First-principles data

| compound | symmetry | case | method | remark | result |
|---|---|---|---|---|---|
| tetragonal TaCuGe2 | No. 129 | neutral missing germanium atom (next to 4 Cu and 4 Ta), vs. pure elements, 32 atoms/cell | GGA-PBEsol | - | defect formation energy 1.9 eV |
| orthorhombic Cd2Hg2SeTe3 | No. 38 | neutral tellurium antisite on the cadmium site (next to 2 Se and 2 Te), periodic cell with 32 atoms | PBEsol+D3 | - | total spin moment per cell 1.926 Bohr magnetons; highest spin moment of any atom 0.465 Bohr magnetons |
| tetragonal AgTeCl5F | No. 107 | - | PBEsol+D3(BJ) | doubtful: it includes the strain energy of another functional's geometry | AgTeF6–AgTeCl6 mixing energy (Fm-3m endmembers as reference) 5.431 meV/atom |
| B2 TiRu | No. 221 | - | BLYP | - | density of states within about 0.2 eV of the Fermi energy 0.295 states/eV per atom; average v_F 6.555 10⁵ m/s |
| In4Al3AsSb6 | Cm | neutral In vacancy (site 3 of 4), 42-atom cell, from the pure elements | MACE-MPA-0 (machine-learned potential) | - | defect formation energy 1.4 eV |
| Mn3Fe9CoNi2 | Cm | - | HSEsol | - | magnetization M 2.6 μ_B/atom |
| tetragonal SrPdAl3 | No. 107 | (100)-oriented surface, 13.0 Å thin film | optB86b-vdW | - | work function Φ 3.9 eV |
| Ba4PdAg3 | Pmm2 | - | HSE | - | density of states within about 0.4 eV of the Fermi energy 0.595 states/eV per atom |
| cubic CoNiZnGe | No. 216 | (110)-oriented surface, 8.1 Å thin film | r²SCAN | - | magnetization M 0.4 μ_B/atom |
| CoPdSi | P4/nmm | (100) surface, 14.0 Å film | r²SCAN | - | density of states within about 0.2 eV of the Fermi energy 0.564 states/eV per atom; spin polarization near the Fermi level -23.83 %; highest spin moment of any atom 1.455 Bohr magnetons |
| hexagonal Ta5As2P3 | No. 187 | neutral phosphorus antisite on the arsenic site, periodic cell with 30 atoms | HSE | - | density of states within about 0.4 eV of the Fermi energy 0.116 states/eV per atom |
| tetragonal Sc3TiIr4 | No. 123 | (110)-oriented surface, 6.6 Å thin film | HSE | doubtful | density of states within about 0.2 eV of the Fermi energy 0.475 states/eV per atom |